{"compound": "native oxide of molybdenum, modeled as amorphous MoO3 with 4.1 OH per nm²", "system": "reaction Ru(EtCp)(NC4H4) → C11H12NRu* + H* (by C-H scission; Ru(EtCp)(NC4H4) = (ethylcyclopentadienyl)(pyrrolyl)ruthenium), 1.46 nm² supercell, gas pressure 10 Pa", "method": "transition-state theory on r2SCAN+rVV10", "remark": "this method missed its lab check on sticking probabilities; an upper limit; from a constrained structure, not a true saddle; its electronic state is in doubt; one patch of a glass that a learned potential made; with estimated vibrations", "log10 of the prefactor of the reaction from the adsorbed state in s⁻¹ (250 °C)": 12.6, "log10 of the rate constant of the reaction from the adsorbed state in s⁻¹ (250 °C)": -14.8}